Calculated properties

Formula; Space group; Case; Theory; Remark; Result
Zn2SnSe3S; Cm, No. 8; -; SOGGA11; -; ΔEf -0.42 eV per atom
RuAg6Pd2; Immm, No. 71; -; DFT (PBEsol); -; "a-axis lattice constant 4.020 angstrom; cell parameter along the b axis 8.363 angstrom; lattice parameter c 8.470 angstrom; density 11.21 g/cm3; mean nearest-neighbour (NN) spacing 2.759 angstrom; mean separation ⟨d⟩ between palladium and its 12 closest neighbors 2.821 angstrom"
Ti3Nb3Ta2C6; Pm, No. 6; -; PET-OMAD-S (machine-learned potential); -; "Voigt–Reuss–Hill shear modulus 126.7 GPa; E_VRH 322.4 GPa; highest Γ-point phonon frequency of the simulation cell 742.6 cm^-1; energy of mixing ΔE_mix (reference states: Ti3TaC3 and Nb3TaC3, both in space group Cmcm) -19.00 meV/atom; Poisson's ratio νH in the Hill approximation 0.273; longitudinal sound velocity vl (polycrystalline) 6.886 km s⁻¹"
(010)-oriented Zr4ZnIn surface; C2/m, No. 12; 7.8 Å film; DFT (PBEsol); -; WF 3.61 eV
BaCuAs; P213; (001) surface, 6.6 Å film; r2SCAN+SOC; doubtful: it includes the strain energy of another functional's geometry; specific surface energy 0.62 J/m2
(10-10)-oriented NiCu5 surface; P-3m1, No. 164; 8.7 Å film; DFT-LDA; -; WF 4.73 eV
Y5ScRh3Pd3; Imm2; -; r2SCAN+D3(BJ); doubtful: it includes the strain energy of another functional's geometry; ΔEf -0.91 eV per atom
SnGe3Si6; I-4m2, No. 119; Ga replacing Si (next to 2 Ge and 2 Si), 1 in 30; HSE06 hybrid DFT; -; "theoretical largest gap near EF 0.634 eV; theoretical energy of the lowest unoccupied state relative to the highest occupied state 0.000 eV"